Calculated properties

crystal & space group & theory & total magnetic moment per atom [μ_B/atom] \\
\hline
NaAlSn$_5$ & P1 & DFT (PBE) & 0.0 \\